CuGa2PSe2 [I-4m2, No. 119] by MS2 (remark: doubtful: it includes the strain energy of another functional's geometry) -> enthalpy of formation -0.42 eV per atom